Calculated properties

- SiMe3Cl adsorbed on Co(0001), with a full layer of H in fcc hollows, non-dissociative adsorption, θ = 1.19 nm⁻²: rev-vdW-DF2 (remark: not checked against measurements) adsorption energy (negative if bound) -0.37 eV
- amorphous InGaZnO4 of low density (5.53 g/cm³), O vacancy (charge +1; the missing O was bonded to 3 In and 1 Ga; nearest metals In at 1.8 Å, Ga at 2.0 Å, In at 2.5 Å, In at 2.6 Å and Zn at 3.2 Å): HSE06 on r2SCAN geometries (remark: not checked against measurements; a learned potential made the glass; this form is never the stable one in HSE06) standard deviation of the whole ESR pattern from In, Ga and H hyperfine splittings 207.5 mT, standard deviation of the whole ESR pattern from In, Ga and H hyperfine splittings (without the nucleus that adds most) 28.8 mT, participation ratio of the spin (as a share of a cell of about 170 atoms) 0.051
- beta-silicon nitride (space group #176), (Hf_Si–Si_N) defect complex, charge +3, Cs symmetry, local vibrational mode: the 2nd highest of 3 found about its light atoms, mostly of atoms other than the defect's Si, in a phonon gap: r²SCAN (remark: further local modes may be missing; may lie within the host's longitudinal optical band) share of the mode's kinetic energy (on an N 1.75 Å from the defect's Si, the higher in share of 2 such) 0.16, share of the mode's kinetic energy (on a nearby N, the highest in share of 3 such) 0.16, share of the mode's kinetic energy (on a nearby N, the 2nd highest in share of 3 such) 0.16, share of the mode's kinetic energy (on an N 1.75 Å from the defect's Si, the lower in share of 2 such) 0.12, share of the mode's kinetic energy (on a nearby N, the 3rd highest in share of 3 such) 0.08
- clean MgO(100) surface, O atom (bonded to O and 2 Mg of the surface) of adsorbed atomic O, θ = 0.71 nm⁻²: r2SCAN ΔSCF on r2SCAN+rVV10 geometries (remark: not checked against measurements) initial-state part of the O 1s shift (relative to O bonded to 2 H in gaseous H2O) -0.88 eV
- freestanding (100)-oriented brookite (Pbca) TiO2 film 6 cation layers thick, 9.2 × 5.4 × 5.1 Å cell setting, -2% equibiaxial strain, adsorbate-free: r2SCAN+rVV10 (remark: the same calculation in HSE06 missed its lab check; the k-mesh can miss a band edge) ionisation energy (from the bulk band edge, mean of both faces) 7.93 eV
- gaseous Fe(PF3), name: (trifluorophosphine)iron: B2GP-PLYP-D3(BJ)//ωB97X-D3(BJ) (remark: not checked against measurements; spin-contaminated) anion vertical detachment energy 1.07 eV
- the reaction MoH(EtCp)2* → Mo(EtCp)2* + H* on Mo(110): harmonic transition-state theory on rev-vdW-DF2 (remark: this method missed its lab check on barriers) log10 of the forward rate constant in s⁻¹ (200 °C) 12.3, log10 of the forward rate constant in s⁻¹ (300 °C) 12.5, log10 of the forward rate constant in s⁻¹ (400 °C) 12.7, log10 of the backward rate constant in s⁻¹ (300 °C, per site at unit coverages) 10.2
- substitutional tin on an tantalum site in a-Ta36Si14N50, mean of the per-site values: PBEsol on r2SCAN geometries (remark: not checked against measurements; a learned potential made the glass; the glass settled further at some sites; only 1 site gave a value) substitution energy (against bulk Sn and bulk Ta) 3.24 eV
- CH3N(CH)CH2CN(CH3)CH3* + O* → CH3N(C)CH2CN(CH3)CH3* + OH* on Ni(111): r2SCAN+rVV10//rev-vdW-DF2 (remark: the same calculation in rev-vdW-DF2 missed its lab check; a lower path, on which other bonds change too, may exist) activation barrier from the separately adsorbed reactants 1.12 eV
- gas-phase dissociative ionization e⁻ + SnCl4(NHMe2) → SnCl4 + HNMe2⁺ + 2 e⁻: r2SCAN-D4//ωB97X-D3(BJ) (remark: not checked against measurements) thermochemical threshold energy at 0 K 8.81 eV
- Mo(cyclo[CCHCHCHCHCH]) adsorbed on Si-terminated tetragonal MoSi2(112) precovered with 9.7 Si per nm², A = 1.24 nm²: rev-vdW-DF2 (remark: the surface itself rearranges; the layer rearranges into a lower form than its reference) shortest bond from adsorbate Mo to surface Si 2.49 Å, shortest bond from adsorbate Mo to surface Mo 3.15 Å, shortest bond from adsorbate C to surface Si 1.91 Å, Mo-C bond length within the adsorbate 2.43 Å, longest C-C bond length within the adsorbate 1.43 Å
- CuBi (space group Pmma), r2SCAN structure, axes b < a < c: GGA-PBEsol (remark: without dispersion, so weakly bound layers or chains may lie too far apart) product ρλ of resistivity and mean free path (constant mean free path, along a) 11.9 ×10⁻¹⁶ Ω m², product ρλ of resistivity and mean free path (constant mean free path, along b) 16.6 ×10⁻¹⁶ Ω m², product ρλ of resistivity and mean free path (constant mean free path, along c) 83.1 ×10⁻¹⁶ Ω m², product ρλ of resistivity and mean free path (constant mean free path, from the conductivity's mean over directions) 19.2 ×10⁻¹⁶ Ω m²
- O_i in a-In-Ga-Zn-O (In:Ga:Zn = 1:3:6), at a site where it rests at charge 0 as a peroxide ion, with O bonded to Zn at 1.97 Å, In at 2.19 Å, and O bonded to Ga at 1.86 Å, Zn at 2.13 Å, Zn at 2.23 Å: HISS (remark: a learned potential made the glass; not checked against measurements, and a related check on crystals missed; one site in one model) transition level below conduction band (0/-2) 1.69 eV, transition level above valence band (0/-2) 1.83 eV
- the reaction CH3N* → CH2N* + H* on Ru(0001): harmonic transition-state theory on rev-vdW-DF2 (remark: this method missed its lab check on barriers) log10 of the forward rate constant in s⁻¹ (200 °C) 6.7, log10 of the forward rate constant in s⁻¹ (300 °C) 7.7, log10 of the forward rate constant in s⁻¹ (400 °C) 8.5, log10 of the backward rate constant in s⁻¹ (300 °C, per site at unit coverages) 6.7
- O segregant at the Ti-terminated Ru(0001)/TiN(111) coincidence interface, Γ = 1/1.01 atoms/nm², 16:13 interface supercell, twisted by 13.9°, TiN lattice strained 0.3% and 0.3%: r²SCAN (remark: not checked against measurements; an idealized interface, with no sites tried inside the TiN) segregation energy from an interstitial site in bulk Ru (negative if bound) (most stable site) -3.74 eV
- gas-phase reaction GaCl3(CO) → GaCl3 + CO: a collision-limit estimate on ωB97M-V//PBE0-D3(BJ) (remark: not checked against measurements; at the collision or kT/h limit) log10 of an upper bound on the high-pressure rate constant in s⁻¹ (200 °C) 13.0
- Nb3Al (space group Pm-3n), jump of one host Nb atom into a neighboring Nb vacancy, 2.59 Å jump with fractional vector 0.5, 0, 0: RPBE + a wind-force scattering model (remark: the same calculation in r2SCAN missed its lab check; the lattice has imaginary phonons in one or more functionals; the calculated sign isn't robust; its sign is often wrong in transition metals) electron-wind coefficient K, the wind's effective charge times the resistivity (negative if pushed along the electron flow) (current along the jump) -42 μΩ cm
- t-phase Hf0.5Zr0.5O2 (space group P42/nmc) with 6.25 cation% Ce, ε_xx = ε_yy = +2% referred to the polar phase's (111) plane, this phase's own lowest-energy orientation, one SQS realization, Hf15Zr15Ce2O64: r2SCAN+rVV10 (remark: not checked against measurements; the tetragonal cell is distorted, and is tetragonal only on average) mean optical permittivity 5.01
- reaction Si(CH3)4(g) + Si2H6(g) → CH3Si(CH3)2SiH3(g) + SiH3CH3(g): transition-state theory with Eckart tunneling on CCSD(T)//ωB97X-D3(BJ) (remark: not checked against measurements) log10 of the rate constant in cm³ molecule⁻¹ s⁻¹ (100 °C, high-pressure limit) -65.7, log10 of the rate constant in cm³ molecule⁻¹ s⁻¹ (200 °C, high-pressure limit) -54.9, log10 of the rate constant in cm³ molecule⁻¹ s⁻¹ (300 °C, high-pressure limit) -47.8, log10 of the rate constant in cm³ molecule⁻¹ s⁻¹ (400 °C, high-pressure limit) -42.8
- cobalt disilicide (CoSi2) (space group #225), Na diffusing by the vacancy mechanism, replacing silicon, with a silicon-site vacancy as its partner: PBEsol on r2SCAN geometries (remark: not checked against measurements; activation energies built on it missed their lab check) migration barrier (in all three dimensions) 2.79 eV, top of the highest hop in which the guest moves (above the lowest guest-vacancy pair) 2.83 eV
- gaseous InHEt2⁺, doublet, cation of: diethylhydridoindium: ωB97X-D3(BJ) lowest Hirshfeld spin population on one ethyl ligand 0.05, highest Hirshfeld spin population on one ethyl ligand 0.78
- amorphous In-Ga-Zn-O (In:Ga:Zn = 5:1:3), In atom (neighbours O at 2.04, 2.11, 2.18 and 2.28 Å; H at 1.84 Å; nearest metal Zn at 3.28 Å; 1.84 Å from the defect) at an O vacancy holding one H (charge +1; as H on metal; the missing O was bonded to 2 In, 1 Ga and 1 Zn; nearest metals In at 2.0 Å, In at 2.2 Å, Zn at 2.5 Å, Ga at 2.8 Å and Zn at 3.6 Å): HSE06 on r2SCAN geometries (remark: such values missed their lab check, which had only other elements; a learned potential made the glass; the structure isn't a minimum in HSE06) quadrupole coupling C_Q of ¹¹⁵In -216 MHz, field-gradient asymmetry η 0.50
- amorphous Ga-Zn oxide (Ga:Zn = 1:2), Zn atom (neighbours O at 1.88, 1.91 and 1.92 Å; nearest metal Zn at 2.79 Å; 2.1 Å from the defect) at an O vacancy (charge +1; the missing O was bonded to 1 Ga and 3 Zn; nearest metals Zn at 2.0 Å, Zn at 2.1 Å, Zn at 2.3 Å, Zn at 3.0 Å and Ga at 3.0 Å): HSE06 on r2SCAN geometries (remark: a learned potential made the glass; this form is never the stable one in HSE06) net s spin on the atom (in its PAW sphere) 0.014 electrons, net p spin on the atom (in its PAW sphere) 0.030 electrons, net d spin on the atom (in its PAW sphere) 0.019 electrons
- amorphous In-Ga-Zn-O (In:Ga:Zn = 10:1:1), O atom (bonded to 4 In; 3.82 Å from the defect) at an O vacancy holding one H (charge +1; as H on metal; the missing O was bonded to 3 In; nearest metals In at 2.1 Å, In at 2.2 Å, In at 2.3 Å, In at 3.5 Å and In at 3.8 Å): HSE06 on r2SCAN geometries (remark: such values missed their lab check; a learned potential made the glass) quadrupole coupling C_Q of ¹⁷O 1.72 MHz
- O on N's site in a stack of orthorhombic Hf0.5Zr0.5O2 between TiN(111) electrodes, 1.2 Å inside the electrode from interface 1, at a site bonded to 6 Ti, 6.3×10¹³ per cm²: LAK (remark: one site in one model; the oxide holds a little charge at the Fermi level; only its sign was checked against measurements) shift of the electron barrier (positive if the effective work function rises) 0.01 eV
- bare Cu(111), tetrakis(dimethylamido)hafnium adsorbed on a full inhibitor layer of HCOOH (bound by HCOOH → CHO2* + ½ H2; 6.7 per nm²), 1.48 nm² cell, gas at 10 Pa: transition-state theory on optB88-vdW//r2SCAN+rVV10 (remark: not checked against measurements; with estimated vibrations) log10 of the equilibrium fractional coverage by the intact molecule, ignoring reactions (250 °C) -8.2
- amorphous WO3 with 4.1 OH per nm² (a model of tungsten's native oxide), reaction MoO2Cl2 → MoO2Cl* + Cl*, 1.46 nm² cell, gas at 10 Pa: transition-state theory on r2SCAN+rVV10 (remark: this method missed its lab check on sticking probabilities; one patch of a glass that a learned potential made; the saddle may be that of another motion; with estimated vibrations) log10 of the prefactor of the reaction from the adsorbed state in s⁻¹ (250 °C) 12.1, log10 of the rate constant of the reaction from the adsorbed state in s⁻¹ (250 °C) 9.6
- the gas-phase ion-pair formation e⁻ + Hacnac → acnac⁺ (rearranged) + H⁻ + e⁻, parent molecule: 4-methylamino-3-penten-2-one, acnac: the neutral radical of the 4-methylamino-3-penten-2-onato ligand: CCSD(T)//ωB97X-D3(BJ) (remark: not checked against measurements) thermochemical threshold energy at 0 K 9.41 eV
- the gas-phase dissociative electron attachment e⁻ + HfCp2Me2 → HfCpMe2 + Cp⁻: r2SCAN-D4//ωB97X-D3(BJ) (remark: not checked against measurements) thermochemical threshold energy at 0 K 2.57 eV
- Mo(NtBu)2(NMe2)2 adsorbed on α-cristobalite SiO2(101) with 4.9 single silanols per nm², non-dissociative adsorption, θ = 0.61 nm⁻²: RPBE-D3//r2SCAN+rVV10 (remark: the same calculation in r2SCAN+rVV10 missed its lab check) adsorption energy (negative if bound) -1.12 eV
- monoclinic hafnium oxide, Hf_i, total magnetic moment 1 μB for q = +3 and 0 μB for q = +2: HISS (remark: such values missed their lab check) emission width at 0 K (electron capture at charge +3) 0.42 eV
- gaseous InMe2(SiCl3)⁺, doublet, cation of: dimethyl(trichlorosilyl)indium: ωB97X-D3(BJ) In-C distance (center to ligand) 2.092 Å, In-Si distance 2.881 Å, C-In-C angle 166 degrees, C-In-Si angle 97 degrees